DFT results

The reaction Ge-O + CH3OH → Ge-OCH3 + H-O of one molecule with one Ge-O bond in GeO2 in the amorphous state (at one 1.76 Å bond picked as typical, with the attacked Ge bonded to 4 O, and the leaving O to 2 Ge at an angle of 126° to the bond) was studied in r²SCAN+rVV10 (remark: a learned potential made the glass), where its ΔZPE of the pre-reaction complex (vs. free molecule + bare glass) equals 0.11 eV.
Within r²SCAN+rVV10, the reaction Sr-O + H2 → Sr-H + H-O of one molecule with one Sr-O bond in SrTiO3 in the amorphous state (at one 2.59 Å bond picked as typical, with the attacked Sr bonded to 7 O, and the leaving O to 1 Ti and 3 Sr at angles of 89°, 97° and 110° to the bond) (remark: a learned potential made the glass; other bonds change too) is found to have a ΔZPE of the pre-reaction complex (vs. free molecule + bare glass) of 0.17 eV.